DFT results

BeMgCd2Te4 (P-42m), -0.8% biaxial strain in the (001) plane
functional: r2SCAN
lowest Γ-point phonon frequency excluding acoustic modes (imaginary reported as negative): 38.55 cm-1
one-third of the trace of the high-frequency dielectric tensor: 6.709
long-wavelength refractive index n$_∞$ averaged over polarisation directions: 2.590
linear birefringence (e-ray index minus o-ray index): 0.041

HfPbK$_{2}$Te$_{4}$ (P2/m)
functional: SevenNet-0 (machine-learned potential)
lowest Γ-point phonon frequency excluding acoustic modes (imaginary reported as negative): 26.38 cm-1

YSc$_2$S$_3$ (P$\bar{3}$m1, No. 164)
functional: WC
lowest Γ-point phonon frequency excluding acoustic modes (imaginary reported as negative): 137.1 cm-1

RhIn$_2$ (I4/mcm, No. 140)
functional: SevenNet-0 (machine-learned potential)
lowest Γ-point phonon frequency excluding acoustic modes (imaginary reported as negative): 52.11 cm-1

MgIr$_2$ZnGa$_2$ (P$\bar{3}$m1, No. 164)
functional: HSE06
lowest Γ-point phonon frequency excluding acoustic modes (imaginary reported as negative): 66.58 cm-1

Li$_2$HfCl$_6$ (lithium hafnium chloride) (R$\bar{3}$, No. 148)
functional: optB88-vdW
lowest Γ-point phonon frequency excluding acoustic modes (imaginary reported as negative): 85.58 cm-1

NaMgLa$_2$ (Pmm2, No. 25)
functional: HSE06
lowest Γ-point phonon frequency excluding acoustic modes (imaginary reported as negative): 54.57 cm-1

ordered ZrS$_{0.5}$Se$_{0.5}$Te (P3m1, No. 156), -1% strain applied along the [11$\bar{2}$0] axis
functional: rVV10
lowest Γ-point phonon frequency excluding acoustic modes (imaginary reported as negative): 23.81 cm-1

La$_4$N$_2$O$_3$ (C2/m, No. 12)
functional: r2SCAN
lowest Γ-point phonon frequency excluding acoustic modes (imaginary reported as negative): 66.89 cm-1
one-third of the trace of the high-frequency dielectric tensor: 5.251
long-wavelength refractive index n$_∞$ averaged over polarisation directions: 2.292

CaLaPdZn$_2$ (Imm2, No. 44), -1.2% (100) biaxial strain
functional: r2SCAN
lowest Γ-point phonon frequency excluding acoustic modes (imaginary reported as negative): 71.70 cm-1

ZrSi$_3$C$_4$ (P$\bar{4}$m2, No. 115)
functional: PET-MAD-S 1.6 (machine-learned potential)
lowest Γ-point phonon frequency excluding acoustic modes (imaginary reported as negative): 157.1 cm-1

NaRbO$_2$ (Imm2, No. 44)
functional: LDA
lowest Γ-point phonon frequency excluding acoustic modes (imaginary reported as negative): 140.7 cm-1